We ran DFT-r2SCAN on Sc₂VPd₉ (space group P4/mmm) and found that its largest spin moment within a sphere is 1.60 μB.
When MnPdVSe₄ (space group Cm) is calculated with DFT-r2SCAN, the largest spin moment within a sphere is 4.12 μB.
We ran DFT-r2SCAN on Ca₃Ni₂PdPt₆ (space group R3̄m) and found that its largest spin moment within a sphere is 0.65 μB.
We ran r2SCAN+rVV10 on Tl₂ScPuSe₄ (space group P2/m) and found that its largest spin moment within a sphere is 4.80 μB.
When ordered CoIn₀.₂Ga₀.₈ (space group P4/mmm) is calculated with DFT-r2SCAN, the largest spin moment within a sphere is 1.02 μB.
We ran r2SCAN+rVV10 on Sc₂PuI₆ (space group C2/m) and found that its largest spin moment within a sphere is 5.41 μB.
We ran r2SCAN+rVV10 on C₆H₈MnO₄ (space group C2/c) and found that its largest spin moment within a sphere is 4.11 μB.
When MnNb2O6 (space group C2/m) is calculated with r2SCAN+U, the largest spin moment within a sphere is 4.19 μB.